{"compound": "Na11Te4F3", "space_group": "I-4m2", "method": "r2SCAN, of the electrons alone, at long wavelengths", "RI": 1.962, "optical anisotropy Δn": 0.004}